DFT results

Zn4Ba3Ge4 (space group Immm)
functional: r²SCAN
CIELAB lightness L*: 76
redness (a*): -1
CIE b*: 0.00
C* value in CIELAB color space: 1

InMg2Sr (space group P4/nmm)
functional: r²SCAN
CIELAB lightness L*: 87
redness (a*): -6
CIE b*: 2
C* value in CIELAB color space: 6